Calculated properties

Crystal  System  Theory  Shortest centre–ligand Se–Br bond distance [angstrom]  Center-to-ligand d<sub>max</sub>(Se–Br) [angstrom]  Smallest angle between two Se–Br bonds at the same Se atom [degrees]  ∠(Br–Se–Br)_max [degrees]
gaseous SeBr3  name: selenium tribromide  ωB97X-D3(BJ)  2.278  2.429  97  142